Computed values

[DD-r2SCANH] Li2RaGeSe4 (I-42m, #121), ε_[100] = -1.6%, uniaxial: calculated electronic band gap = 2.94 eV
[r2SCAN+D3(BJ)-ATM] LiCa5Hg5Sn (Imm2): calculated electronic band gap = 0.00 eV
[HSE06] Mn2Ir3Ge (P6_3/mmc, #194) (remark: not the ground state): calculated electronic band gap = 0.00 eV
[BLYP] Y3FeSn (Pm-3m): calculated electronic band gap = 0.00 eV
[r2SCAN+SOC] V2MoGe2 (P4/mbm, #127), (110)-plane biaxial strain: -1%: calculated electronic band gap = 0.00 eV
[HISS] Ta2Se3 (P2_1/m, #11), (100)-plane biaxial strain: +0.75%: calculated electronic band gap = 0.00 eV
[HSE06] Sc3AsSeS (Imm2, #44), (001)-plane biaxial strain: -0.5%: calculated electronic band gap = 0.00 eV
[HSE06] TiFe2Si3 (Cmmm): calculated electronic band gap = 0.00 eV
[optB88-vdW] Sn3CdS4 (Pm-3m), -2.4% biaxial strain in the (001) plane, other dimensions held: calculated electronic band gap = 0.00 eV
[GW (G0W0 from HSE06)] Hf3ZrO8 (Amm2, #38), (001)-plane biaxial strain: +2%: calculated electronic band gap = 6.19 eV
[HSEsol] Ba2PtIrSb2 (P-6m2, #187): calculated electronic band gap = 0.00 eV
[r2SCAN] Cu6Ga2BiSb (P-6m2, #187): calculated electronic band gap = 0.00 eV
[PBEsol+DMFT] zinc-blende MnN (F-43m): calculated electronic band gap = 0.00 eV
[HSE06] Ti6SiC2F6 (P-31m): calculated electronic band gap = 0.30 eV
[PBEsol] Ga5AsSb4 (I-4, #82) (remark: doubtful: the gap is so narrow that the bands may be crossed or inverted): calculated electronic band gap = 0.06 eV [experiment: GaAs0.2Sb0.8 (alloy, F-43m): band gap 0.68 eV (polycrystal, 300 K, optical)]
[HSE06] Hf6GeAs2 (P-62m, #189), P-62m ordering, 50% unlike pairs: calculated electronic band gap = 0.00 eV